First-principles data

a-SiO₂ surface at a coverage of 4.1 OH/nm², band of the antisymmetric Si-O stretch of O bonded to C and Si (mixed with the O-C stretch of CH3 bonded to O; one mode per cell) at the reacting site after the step O-H* + Si(nPr)(OMe)3 → O-Si(OMe)3* + C3H8, 1.5 nm² cell by r2SCAN+rVV10 (remark: not checked against measurements; one small patch, and a learned potential made the glass; the product may have lower forms) -> IR band intensity per simulation cell (electric field along the surface normal) 67 km/mol
bare hexagonal La2O3(0001), band of the antisymmetric deformation of CH3 bonded to N (mixed with the umbrella of CH3 bonded to N; 4 modes per cell) at the reacting site after the step SiMe3(NMe2) → SiMe3* + NMe2*, 1.2 nm² cell by PBEsol (remark: not checked against measurements; the product may have lower forms; rough, from few k-points) -> sum of the two in-plane components of the infrared intensity per cell 15 km/mol